1. SiH(OH) insertion into H3Si-OH: OrbMol (a learned potential, on PBE0 structures) BE of the complex 35.14 kJ/mol, insertion activation energy ΔE‡ 0.33 kJ/mol, ΔE_rxn -181.99 kJ/mol